Calculated properties

amorphous SiO2 with 4.1 OH groups/nm², Sb atom (in ClSb; bonded to Cl, and to 2 O of the surface) of the adsorbed product of the step O-H* + O-SbCl2* → (O)2SbCl* + HCl (earlier: SbCl3 binds at O-H and loses Cl as HCl), adsorbed at a surface density of 0.69 × 10¹⁴ per cm² | r2SCAN on r2SCAN+rVV10 geometries (remark: one small patch, and a learned potential made the glass; the surface is metastable, as it has a lower form; the product may have lower forms; less sure, as electrons probably drifted into a level that the hole pulls down) | q_Bader(Sb) with the core hole (hole charge included): 2.26 e | increase in the adsorbate's Bader electron population with the core hole (an overestimate of the charge transfer): 0.38